Simulation summary

In6Zr (space group No. 225), neutral point defect V_In, 28-atom cell by r2SCAN meta-GGA => mean outward relaxation of the nearest neighbours around the defect -0.073 Å, maximum host-atom displacement 0.140 Å